Crystal & Symmetry & System & Functional & Density of electronic states g(E) within roughly 0.4 eV on either side of the Fermi level [states/eV per atom] \\
\hline
Pd$_{4}$Si & Cmmm & - & PBEsol & 0.474 \\
NbTaAl & P6$_{3}$/mmc & - & WC & 0.733 \\
VMoWSi3C6 & P3m1 & 2 + 2 superlattice & HSE06 & 0.284 \\
titanium nitride & P$\bar{6}$2m & - & r2SCAN & 0.658 \\